HSE06 predicts that a Si dangling bond (backed by two Si and one O) near the interface of SiO2 on Si(001) under 1.5% biaxial compression (0.8 Å into the Si from interface 2) (remark: one site in one model; this method failed its lab check) has an E − Ev of Si for the vertical +1 → 0 transition of 0.75 eV, an E(q = 0, geometry of q = +1) − E(q = 0, relaxed geometry) of 0.28 eV, an E − Ev of Si for the vertical 0 → +1 transition of 0.00 eV, an E(q = +1, geometry of q = 0) − E(q = +1, relaxed geometry) of 0.47 eV and an offset ΔQ of the potential energy minima in the configuration coordinate diagram, +1/0 of 3.2 amu^½ Å.